First-principles data

At the DFT-r2SCAN level, Na2Ag2ThS4 (C2/m) shows a mean distance between the sodium site and the 11 closest atoms of 3.368 Å.